First-principles data

Task: estimate the LAK with a full core hole on r2SCAN geometries result for an O atom (of a hydroxyl; neighbours In at 2.06 Å (which has 4 O), In at 2.30 Å (5 O); H at 0.968 Å; 0.97 Å from the defect) at interstitial H (charge +1; as a hydroxyl; nearest metals In at 2.6 Å, In at 2.6 Å, Zn at 3.7 Å, Zn at 3.7 Å and Zn at 3.8 Å) in a-InGaZnO4 at a low density of 4.75 g/cm³ (broadening = 1 eV, energy calibrated to expt. ZnO peak) (remark: such values missed their lab check; a learned potential made the glass).
Answer: rising-edge energy at 0.25 Mb in the O K-edge absorption spectrum 532.19 eV, O K-edge XAS centroid (528–548 eV) 539.12 eV, energy position of peak 1 of 3 in the O K-edge X-ray absorption near-edge structure 534.9 eV, O K-edge NEXAFS peak energy (2nd peak out of 3) 539.7 eV and E_peak (O K-edge absorption, peak 3 of 3) 547.0 eV

Task: estimate the r2SCAN with half a core hole result for an O atom (neighbours Ga at 1.85 Å (which has 4 O), Zn at 1.99 Å (4 O), Zn at 2.06 Å (4 O), Zn at 2.40 Å (4 O); 2.82 Å from the defect) at an O vacancy (charge 0; the missing O was bonded to 2 Ga and 1 Zn; nearest metals Ga at 1.4 Å, Ga at 1.6 Å, Zn at 1.7 Å, Ga at 3.1 Å and Ga at 3.5 Å) in a-InGaZnO (In:Ga:Zn = 1:1:4) (broadening = 1 eV, energy calibrated to expt. ZnO peak) (remark: such values missed their lab check; a learned potential made the glass).
Answer: rising-edge energy at 0.25 Mb in the O K-edge absorption spectrum 531.84 eV, O K-edge XAS centroid (528–548 eV) 538.56 eV, energy position of peak 1 of 4 in the O K-edge X-ray absorption near-edge structure 534.9 eV, O K-edge NEXAFS peak energy (2nd peak out of 4) 537.4 eV, E_peak (O K-edge absorption, peak 3 of 4) 541.2 eV and O K-edge XAS peak position (4th of 4 peaks) 543.0 eV

Task: estimate the r2SCAN with half a core hole result for an O atom (neighbours In at 2.06 Å (which has 6 O), In at 2.07 Å (5 O), In at 2.08 Å (5 O)) in a-InGaZnO (In:Ga:Zn = 5:1:3) (defect-free, melt-quenched sample 3, broadened by 1 eV, energy scale aligned to the experimental peak of ZnO) (remark: such values missed their lab check; a learned potential made the glass).
Answer: rising-edge energy at 0.25 Mb in the O K-edge absorption spectrum 531.42 eV, O K-edge XAS centroid (528–548 eV) 538.36 eV, energy position of peak 1 of 3 in the O K-edge X-ray absorption near-edge structure 533.2 eV, O K-edge NEXAFS peak energy (2nd peak out of 3) 537.5 eV and E_peak (O K-edge absorption, peak 3 of 3) 539.6 eV

Task: estimate the r2SCAN with half a core hole result for an O atom (of a hydroxyl; neighbours In at 2.18 Å (which has 6 O), In at 2.23 Å (5 O), In at 2.36 Å (6 O); H at 0.984 Å; 0.98 Å from the defect) at interstitial H (charge +1; as a hydroxyl; nearest metals In at 2.5 Å, In at 2.6 Å, In at 2.9 Å, In at 3.1 Å and In at 3.3 Å) in am-In2O3 (broadening = 1 eV, energy calibrated to expt. ZnO peak) (remark: such values missed their lab check; a learned potential made the glass; the structure isn't a minimum in HSE06).
Answer: rising-edge energy at 0.25 Mb in the O K-edge absorption spectrum 533.61 eV, O K-edge XAS centroid (528–548 eV) 539.60 eV, energy position of peak 1 of 2 in the O K-edge X-ray absorption near-edge structure 535.4 eV and O K-edge NEXAFS peak energy (2nd peak out of 2) 539.9 eV

Q: What does LAK with a full core hole on r2SCAN geometries give for an O atom (neighbours Zn at 1.85 Å (which has 4 O), In at 2.13 Å (6 O), In at 2.19 Å (6 O); 3.82 Å from the defect) at an O vacancy (charge 0; the missing O was bonded to 4 In; nearest metals In at 1.7 Å, In at 2.2 Å, In at 2.3 Å, In at 2.6 Å and Zn at 3.1 Å) in amorphous In-Zn oxide (In:Zn = 1:1) (1 eV broadening, energy scale calibrated to ZnO's measured peak) (remark: such values missed their lab check; a learned potential made the glass; includes a lasting rearrangement of the glass)?
A: The rising-edge energy at 0.25 Mb in the O K-edge absorption spectrum is 531.08 eV, the O K-edge XAS centroid (528–548 eV) is 538.54 eV, the energy position of peak 1 of 3 in the O K-edge X-ray absorption near-edge structure is 533.7 eV, the O K-edge NEXAFS peak energy (2nd peak out of 3) is 538.9 eV and the E_peak (O K-edge absorption, peak 3 of 3) is 544.5 eV.

Task: estimate the r2SCAN with half a core hole result for a hydroxyl's O at interstitial H (charge +1) in a-InGaO (In:Ga = 1:1) (remark: such values missed their lab check; a learned potential made the glass; some sites include a lasting rearrangement of the glass).
Answer: onset energy E_onset of the O K absorption edge at 0.25 Mb (average of the 3 sites with a first coordination shell of 3 In, 1 eV broadening, calibrated against the measured ZnO peak) 533.30 eV, onset energy of oxygen K-shell absorption (0.25 Mb crossing, 1 eV spectral broadening, calibrated with the measured ZnO peak, average of the 4 atoms with bonds to 1 In and 1 Ga) 532.99 eV, O K-edge XAS centroid (528–548 eV, 1 eV broadening, calibrated to the measured ZnO peak, averaged over 16 sites) 540.17 eV, center of gravity of the O K-edge absorption spectrum between 528 and 548 eV (broadened by 1 eV, calibrated against the measured peak of ZnO, lowest of 16 sites) 539.59 eV, O K-edge absorption centroid (528–548 eV, 1 eV broadening, calibrated to the measured ZnO peak, maximum over 16 sites) 540.56 eV and site-to-site scatter of the normalized first moment of the O K-edge absorption spectrum (1σ, 16 sites) 0.30 eV

Task: estimate the r2SCAN with a full core hole result for an O atom (neighbours Ga at 1.81 Å (which has 4 O), Zn at 1.96 Å (4 O), In at 2.11 Å (5 O)) in a-InGaZnO (In:Ga:Zn = 1:3:2) (defect-free, melt-quenched sample 2, broadened by 1 eV, energy scale aligned to the experimental peak of ZnO) (remark: such values missed their lab check; a learned potential made the glass).
Answer: rising-edge energy at 0.25 Mb in the O K-edge absorption spectrum 532.15 eV, O K-edge XAS centroid (528–548 eV) 538.73 eV, energy position of peak 1 of 3 in the O K-edge X-ray absorption near-edge structure 534.3 eV, O K-edge NEXAFS peak energy (2nd peak out of 3) 536.0 eV and E_peak (O K-edge absorption, peak 3 of 3) 538.0 eV

Task: estimate the LAK with a full core hole on r2SCAN geometries result for an O atom (neighbours Zn at 1.95 Å (which has 4 O), Zn at 2.00 Å (4 O), Zn at 2.02 Å (4 O), Zn at 2.12 Å (3 O); 3.7 Å from the defect) at an O vacancy (charge 0; the missing O was bonded to 2 In and 2 Zn; nearest metals In at 1.4 Å, Zn at 2.1 Å, In at 2.7 Å, Zn at 3.2 Å and Zn at 3.3 Å) in a-InZnO (In:Zn = 1:3) (broadening = 1 eV, energy calibrated to expt. ZnO peak) (remark: such values missed their lab check; a learned potential made the glass; includes a lasting rearrangement of the glass).
Answer: rising-edge energy at 0.25 Mb in the O K-edge absorption spectrum 531.79 eV, O K-edge XAS centroid (528–548 eV) 538.12 eV, energy position of peak 1 of 2 in the O K-edge X-ray absorption near-edge structure 535.5 eV and O K-edge NEXAFS peak energy (2nd peak out of 2) 543.7 eV

Q: What does r2SCAN with a full core hole give for an O atom (neighbours Ga at 1.81 Å (which has 4 O), Ga at 1.87 Å (4 O), Ga at 1.91 Å (4 O); 2.42 Å from the defect) at an O vacancy (charge +2; the missing O was bonded to 2 In and 2 Ga; nearest metals Ga at 2.3 Å, In at 2.3 Å, Ga at 2.6 Å, In at 2.6 Å and In at 3.4 Å) in amorphous In-Ga-Zn oxide (In:Ga:Zn = 4:2:3) (1 eV broadening, energy scale calibrated to ZnO's measured peak) (remark: such values missed their lab check; a learned potential made the glass)?
A: The rising-edge energy at 0.25 Mb in the O K-edge absorption spectrum is 533.19 eV, the O K-edge XAS centroid (528–548 eV) is 538.86 eV, the energy position of peak 1 of 3 in the O K-edge X-ray absorption near-edge structure is 536.0 eV, the O K-edge NEXAFS peak energy (2nd peak out of 3) is 538.1 eV and the E_peak (O K-edge absorption, peak 3 of 3) is 547.0 eV.

Q: What does r2SCAN with half a core hole give for an O atom (neighbours Zn at 1.91 Å (which has 4 O), Zn at 1.98 Å (4 O), In at 2.10 Å (4 O); 1.74 Å from the defect) at an O vacancy (charge +2; the missing O was bonded to 2 In and 2 Zn; nearest metals In at 2.2 Å, Zn at 2.2 Å, Zn at 2.2 Å, In at 2.3 Å and Zn at 3.6 Å) in a-InGaZnO (In:Ga:Zn = 5:1:6) (broadening = 1 eV, energy calibrated to expt. ZnO peak) (remark: such values missed their lab check; a learned potential made the glass; includes a lasting rearrangement of the glass)?
A: The rising-edge energy at 0.25 Mb in the O K-edge absorption spectrum is 531.06 eV, the O K-edge XAS centroid (528–548 eV) is 538.42 eV, the energy position of peak 1 of 5 in the O K-edge X-ray absorption near-edge structure is 534.1 eV, the O K-edge NEXAFS peak energy (2nd peak out of 5) is 536.2 eV, the E_peak (O K-edge absorption, peak 3 of 5) is 539.5 eV and the O K-edge XAS peak position (4th of 5 peaks) is 541.4 eV.

Task: estimate the r2SCAN with a full core hole result for an O atom (neighbours Ga at 1.88 Å (which has 4 O), Zn at 2.07 Å (4 O), In at 2.25 Å (6 O), In at 2.37 Å (5 O); 2.31 Å from the defect) at an O vacancy (charge +2; the missing O was bonded to 2 In and 1 Zn; nearest metals In at 2.1 Å, In at 2.4 Å, Zn at 2.7 Å, Ga at 3.1 Å and Zn at 3.4 Å) in amorphous In-Ga-Zn oxide (In:Ga:Zn = 2:1:2) (1 eV broadening, energy scale calibrated to ZnO's measured peak) (remark: such values missed their lab check; a learned potential made the glass).
Answer: rising-edge energy at 0.25 Mb in the O K-edge absorption spectrum 531.45 eV, O K-edge XAS centroid (528–548 eV) 538.13 eV, energy position of peak 1 of 3 in the O K-edge X-ray absorption near-edge structure 534.4 eV, O K-edge NEXAFS peak energy (2nd peak out of 3) 537.6 eV and E_peak (O K-edge absorption, peak 3 of 3) 546.0 eV

Task: estimate the r2SCAN with a full core hole result for an O atom (neighbours Ga at 1.92 Å (which has 5 O), Zn at 2.03 Å (5 O), In at 2.14 Å (6 O), In at 2.28 Å (6 O)) in amorphous In-Ga-Zn oxide (In:Ga:Zn = 2:2:1) (defect-free, quenched sample 1, 1 eV broadening, energy scale calibrated to ZnO's measured peak) (remark: such values missed their lab check; a learned potential made the glass).
Answer: rising-edge energy at 0.25 Mb in the O K-edge absorption spectrum 531.28 eV, O K-edge XAS centroid (528–548 eV) 539.07 eV, energy position of peak 1 of 3 in the O K-edge X-ray absorption near-edge structure 534.2 eV, O K-edge NEXAFS peak energy (2nd peak out of 3) 539.1 eV and E_peak (O K-edge absorption, peak 3 of 3) 541.7 eV

Task: estimate the r2SCAN with a full core hole result for an O atom (neighbours Ga at 1.81 Å (which has 4 O), Zn at 1.87 Å (4 O), In at 2.27 Å (6 O)) in a-InGaZnO (In:Ga:Zn = 3:1:2) (1 eV broadening applied, energies calibrated with the experimental ZnO peak, for defect-free quenched realization 3 after reorganising to a lower-energy structure) (remark: such values missed their lab check; a learned potential made the glass).
Answer: rising-edge energy at 0.25 Mb in the O K-edge absorption spectrum 531.85 eV, O K-edge XAS centroid (528–548 eV) 538.87 eV, energy position of peak 1 of 2 in the O K-edge X-ray absorption near-edge structure 533.6 eV and O K-edge NEXAFS peak energy (2nd peak out of 2) 544.1 eV

Q: What does LAK with a full core hole on r2SCAN geometries give for an O atom (of a hydroxyl; neighbours Zn at 2.06 Å (which has 5 O), Ga at 2.08 Å (5 O), In at 2.12 Å (6 O); H at 0.997 Å; 1.0 Å from the defect) at interstitial H (charge +1; as a hydroxyl; nearest metals Zn at 2.5 Å, Ga at 2.5 Å, In at 2.6 Å, Ga at 2.7 Å and In at 2.8 Å) in a-InGaZnO (In:Ga:Zn = 2:1:1) (broadening = 1 eV, energy calibrated to expt. ZnO peak) (remark: such values missed their lab check; a learned potential made the glass)?
A: The rising-edge energy at 0.25 Mb in the O K-edge absorption spectrum is 534.25 eV, the O K-edge XAS centroid (528–548 eV) is 539.61 eV, the energy position of peak 1 of 2 in the O K-edge X-ray absorption near-edge structure is 537.5 eV and the O K-edge NEXAFS peak energy (2nd peak out of 2) is 540.2 eV.

Q: What does r2SCAN with half a core hole give for an O atom (neighbours In at 2.14 Å (which has 6 O), In at 2.20 Å (5 O), In at 2.23 Å (5 O), In at 2.31 Å (5 O)) in a-InGaO (In:Ga = 3:1) (defect-free, melt-quenched sample 3, broadened by 1 eV, energy scale aligned to the experimental peak of ZnO) (remark: such values missed their lab check; a learned potential made the glass)?
A: The rising-edge energy at 0.25 Mb in the O K-edge absorption spectrum is 531.20 eV, the O K-edge XAS centroid (528–548 eV) is 538.13 eV, the energy position of peak 1 of 3 in the O K-edge X-ray absorption near-edge structure is 533.0 eV, the O K-edge NEXAFS peak energy (2nd peak out of 3) is 538.5 eV and the E_peak (O K-edge absorption, peak 3 of 3) is 541.0 eV.

Task: estimate the LAK with a full core hole on r2SCAN geometries result for an O atom (neighbours In at 2.06 Å (which has 5 O), In at 2.10 Å (6 O), In at 2.11 Å (5 O)) in a-InGaZnO (In:Ga:Zn = 10:1:1) (defect-free, melt-quenched sample 1, broadened by 1 eV, energy scale aligned to the experimental peak of ZnO) (remark: such values missed their lab check; a learned potential made the glass).
Answer: rising-edge energy at 0.25 Mb in the O K-edge absorption spectrum 531.46 eV, O K-edge XAS centroid (528–548 eV) 538.21 eV, energy position of peak 1 of 3 in the O K-edge X-ray absorption near-edge structure 532.9 eV, O K-edge NEXAFS peak energy (2nd peak out of 3) 534.6 eV and E_peak (O K-edge absorption, peak 3 of 3) 538.0 eV